Simulation summary

Compound & Space group & System & Theory & Remark & Result \\
\hline
ligand-exchange channel leading from SiH(CH3)2(N(CH3)2) + AlH3 to SiH2(CH3)(N(CH3)2) + AlH2(CH3) in the gas phase & - & - & ωB97M-V//ωB97X-D3(BJ) & not checked against measurements & ΔrH(298 K) 3.5 kJ mol⁻¹; reaction Gibbs energy ΔrG at 100 °C and 1 bar -4.7 kJ mol⁻¹; reaction Gibbs energy ΔrG at 200 °C and 1 bar -6.5 kJ mol⁻¹; reaction Gibbs energy ΔrG at 300 °C and 1 bar -8.2 kJ mol⁻¹; reaction Gibbs energy ΔrG at 400 °C and 1 bar -9.9 kJ mol⁻¹ \\
wurtzite BeO & - & B–B complex (B_Be–B_Be), charge -2, C1 symmetry, atom: the defect's B with the longer distance to its nearest O, with 2 O, 1 B and 1 Be as neighbours & r²SCAN & - & largest principal self-force constant with all other atoms frozen 50.0 eV/Å²; on-site IFC (intermediate axis, other atoms fixed) 26.1 eV/Å²; minimum principal value of the onsite force-constant tensor Φii (all other atoms clamped) 12.7 eV/Å² \\
baddeleyite-type HfO2 & - & Li–Si complex (Li_i–Si_Hf), charge +1, atom: Li with 5 O at 1.90 to 2.08 Å, 1 Si at 2.43 Å and 1 Hf at 2.78 Å, part of the defect & PBEsol ΔSCF on r²SCAN geometries & such values missed their lab check, which had only other elements & Li 1s XPS chemical shift vs. Li on the Hf site (q = -3) 0.56 eV \\
bare Cu(111) slab & - & surface Cu atom (bonded to 9 Cu, and to N of the adsorbate; 0.1 Å above the adsorbate-free surface's top heavy atom; one of 2 alike) beside intact adsorbed tBuNHNH2, adsorbed at an areal density of 1.14/nm² & RPBE ΔSCF on r²SCAN+rVV10 geometries & its lab check passed, but had no case like this & binding energy of the Cu 2p3/2 photoemission line (zero at the Fermi level, calibrated using one measured line) 932.52 eV; Cu 2p3/2 core-level shift with respect to the substrate line -0.29 eV \\
α-cristobalite SiO2(101) with 4.9 single silanols per nm² & - & loss peak (mostly the O-H stretch of hydrogen-bonded OH bonded to Si) in the infrared difference spectrum (after less before, reacting groups only, field normal to the surface, 20 cm-1 line width) of the step Hf-O-H* + Ti(OMe)4 → Hf-O-Ti(OMe)3* + MeOH (earlier: HfCl4 binds at O-H and loses Cl as HCl, then H2O replaces the grafted group's Cl with OH, releasing HCl (three times)), 1.6 nm² cell & r²SCAN+rVV10 & such values missed their lab check in r2SCAN+rVV10; the product may have lower forms & harmonic vibrational wavenumber ν̃ 3357 cm-1 \\
the reaction HCHO* → HCO* + H* on Al/Ru-terminated RuAl(110) & - & - & harmonic transition-state theory on r²SCAN+rVV10//rev-vdW-DF2 & the same calculation in rev-vdW-DF2 missed its lab check on barriers; the slab's lower magnetic state isn't used & log10 kb (s⁻¹ per site, unit coverages) at 300 °C 6.5; log10 of the reaction probability per incident gas molecule at 300 °C 0.0 \\
Ga2Te3 monolayer in the α-In2Se3 structural family & - & 6-fold metals, middle anion centred, AbCaB, polar-phase lattice parameters & r²SCAN & not checked against measurements; the gap closes away from the polar form, so it's sensitive to the k-mesh; the polar form is unstable & energy relative to the polar phase 490.09 meV per 5-atom cell \\
clean (110) surface of InSb & - & reaction SiH4(g) → SiH3* + H* (dissociative adsorption; SiH3 goes to the Sb atom and H to the In atom) at two bonded surface atoms (bare In and bare Sb), surface cell area 1.80 nm² & transition-state theory on rev-vdW-DF2//r²SCAN+rVV10 & r2SCAN+rVV10 missed its lab check on barriers & log10 of the reaction rate per free site in s⁻¹ from the gas at 1 Torr and 300 °C -6.6; log10 of the reaction rate per free site in s⁻¹ from the gas at 1 Torr and 400 °C -5.2; log10 of the reaction rate per free site in s⁻¹ from the gas at 1 Torr and 500 °C -4.1; log10 of the surface reaction rate constant in s⁻¹, starting from the adsorbed state, at 300 °C 0.6; log10 of the surface reaction rate constant in s⁻¹, starting from the adsorbed state, at 400 °C 2.2; log10 of the surface reaction rate constant in s⁻¹, starting from the adsorbed state, at 500 °C 3.4 \\
monoclinic ZrO2 & - & Hf–Al complex (Hf_Zr–Al_Zr), charge 0, spin 1/2, about C1 symmetry, nucleus: O with 1 Al at 1.85 Å and 2 Zr at 2.04 to 2.16 Å, 2.68 Å from the atom with the most spin & HSE & a lower, rearranged state exists & p-orbital spin population in the atom's PAW sphere 0.026 electrons \\
AlRh & Pm-3m & interstitial Ar atom (Ar_i), at 1 bar Ar, assuming no compound formation & PBEsol on rescaled r²SCAN geometries & not checked against measurements; the small cell strains the interstitial, raising its energy & common logarithm of the equilibrium Ar-to-host atom ratio in solid solution at 100 °C -176.8; common logarithm of the equilibrium Ar-to-host atom ratio in solid solution at 400 °C -100.8; common logarithm of the equilibrium Ar-to-host atom ratio in solid solution at 800 °C -65.6 \\
interstitial C near the interface of amorphous HfO2 on amorphous InGaZn4O7 & - & 4.5 Å into the amorphous InGaZn4O7 from interface 2, bonded to 3 O at charge +4, bonded to 1 Ga + 2 O at charge +2 & HSE & one site in one model; one charge is only metastable; the glass itself may hold the carrier; includes a wider rearrangement of the stack; the defect moves or rebonds away from this site; not converged with the cell's size; this method missed its lab check; includes rebonding & ε_vert(+3→+4) − E_VBM(a-InGaZn4O7) 0.86 eV; lattice relaxation energy following the vertical +3 → +4 transition 1.77 eV; ΔQ (+4/+3) 11.6 amu^½ Å \\
amorphous InZnO_x (In/Zn = 1/5) & - & Zn atom (bonded to 4 O; 3.67 Å from the defect) at an O vacancy holding one H (charge +1; as H on metal; the missing O was bonded to 1 In and 3 Zn; nearest metals In at 2.0 Å, Zn at 2.1 Å, Zn at 2.3 Å, Zn at 3.1 Å and Zn at 3.2 Å) & HSE06 on r²SCAN geometries & such values missed their lab check; a learned potential made the glass & C_Q(⁶⁷Zn) 15.9 MHz \\